Calculated properties

At the one-shot HSE06 on r²SCAN+rVV10 orbitals and geometries level, a free-standing Hf0.5Zr0.5O2 slab (parent phase: monoclinic P21/c, orientation: (111), cation layers: 6) (Hf and Zr in alternate planes, bare, doped with 1 Ti for Hf per 49 Å² cell, dopants in the outermost cation layer) (remark: the same calculation in r2SCAN+rVV10 missed its lab check) shows a segregation energy relative to the slab center (negative = favorable) of -0.440 eV per Ti.